| Compound | Space group | System | Theory | Remark | Result |
|---|---|---|---|---|---|
| SrGeS2 | #6 | - | DFT (r2SCAN) | - | electron polaron coupling constant α 1.27; stabilisation energy of the electron polaron 39 meV; polaron effective mass m*p (electron) 0.64 m_e; Fröhlich α (holes) 1.40; E_bind of the hole polaron 42 meV; polaron mass for holes 0.80 m_e |
| heazlewoodite-type Ni3Se2 | - | - | DFT (r2SCAN) | - | ρa(300 K) 16 μΩ cm; ρ (I ∥ c) at 300 K 18 μΩ cm |
| X2-Sc2SiO5 | - | conduction electrons | HSE06 + spin-orbit coupling | - | Seebeck coefficient α for a doping density of 1e+18/cm³ at 600 K -735 μV/K; Seebeck coefficient α for a doping density of 1e+19/cm³ at 600 K -537 μV/K; Seebeck coefficient α for a doping density of 1e+20/cm³ at 600 K -338 μV/K; Seebeck coefficient α for a doping density of 1e+21/cm³ at 600 K -141 μV/K |
| Cu2HgSiTe3S | #8 | - | r²SCAN+rVV10 | - | ΔEf -0.20 eV/atom |
| CeCoGeH | #129 | - | DFT (r2SCAN) | - | NN Co–Ge separation 2.38 Å; NN Ce–H separation 2.41 Å |
| HgCdTe2 | Cm | - | r²SCAN+rVV10 and r²SCAN | signs depend on the cell's orientation | piezoelectric constant e31 0.07 C m⁻²; piezoelectric constant e32 -0.08 C m⁻²; piezoelectric constant e33 -0.08 C m⁻²; piezoelectric constant e35 0.00 C m⁻² |
| Cu2InAlS4 | #82 | - | DFT (r2SCAN) | - | one-dimensional r.m.s. amplitude of vibration of copper atoms at 0 K 0.054 Å; one-dimensional r.m.s. amplitude of vibration of indium atoms at 0 K 0.041 Å; one-dimensional r.m.s. amplitude of vibration of aluminum atoms at 0 K 0.051 Å; one-dimensional r.m.s. amplitude of vibration of sulfur atoms at 0 K 0.050 Å |
| Mg2B24C | #118 | for T = 300 K | DFT (r2SCAN) | - | 50% thermal conductivity accumulation frequency at 100 nm grain size 228 cm^-1; 90% thermal conductivity accumulation frequency at 100 nm grain size 438 cm^-1 |
| 1:2 ordered perovskite Ba3MgTa2O9 | - | for T = 600 K | DFT (r2SCAN) | - | lattice contribution to the thermal conductivity along a within one grain of size 100 nm 2.8 W/m·K; lattice thermal conductivity along the b axis within a single 100 nm grain 2.8 W/m·K; κL ∥ c (within one 100 nm grain) 2.4 W/m·K |
| SrNiO3 | #186 | - | r²SCAN+U | - | mean longitudinal optical phonon energy 36 meV |
| GdMn2O5 | Pbam | - | r²SCAN+U | - | phonon free energy Fph(50 K) 71 meV per atom; phonon free energy Fph(100 K) 70 meV per atom; phonon free energy Fph(200 K) 63 meV per atom; phonon free energy Fph(298 K) 49 meV per atom; phonon free energy Fph(600 K) -29 meV per atom; phonon free energy Fph(1000 K) -187 meV per atom |
| Ba3CrTa2O9 | #12 | - | r²SCAN+U and HSE06 | - | frequency of the highest polar LO mode 817 cm^-1 |